DFT results

[PBEsol] Cu6GaSb [Pmm2], at 5 GPa: V/N = 13 Å³/atom